| Crystal | System | Method | Remark | Result |
|---|---|---|---|---|
| gaseous LaI2(OH) | name: hydroxodiiodolanthanum | B2GP-PLYP-D3(BJ)//ωB97X-D3(BJ) | not checked against measurements | vertical ionization energy 9.17 eV; AIE (cation rearranges) 8.24 eV; electron affinity (adiabatic) 1.28 eV |
| amorphous In2O3 | In atom (bonded to 6 O at 2.11 to 2.27 Å), defect-free, quenched sample 1 | r²SCAN with semicore states | such values missed their lab check, which had only other elements; a learned potential made the glass | ¹¹⁵In nuclear quadrupole coupling constant (C_Q) -76 MHz |
| interstitial H in amorphous In-Ga oxide (In:Ga = 1:2) | mean over sites, Fermi level at the conduction band minimum, against ½H2 | HISS | a learned potential made the glass; not checked against measurements; some of its traps are shallow in r2SCAN, and may ionise in a larger cell | formation energy at charge -1 0.33 eV |
| amorphous HfO2 with 6.7 OH per nm² | reaction O-[C4H12NSi]* + HfCp(OMe)3 → O-Hf(C5H5)(OMe)2* + [C4H12NSi]OMe (HfCp(OMe)3 = (cyclopentadienyl)trimethoxohafnium) at a full inhibitor layer of bis(dimethylamino)dimethylsilane (bound by SiMe2(NMe2)2 + H* → SiC4H12N* + C2H7N; 1.7 per nm²), 1.19 nm² cell, gas at 10 Pa | transition-state theory on r²SCAN+rVV10 | not checked against measurements; no saddle was found; one patch of a glass that a learned potential made; the products lie above the transition state; with estimated vibrations | log10 of the site-normalised net rate (s⁻¹) at 150 °C, parallel reactions not considered -7.0; log10 of the site-normalised net rate (s⁻¹) at 250 °C, parallel reactions not considered -7.1; log10 of the site-normalised net rate (s⁻¹) at 350 °C, parallel reactions not considered -7.1 |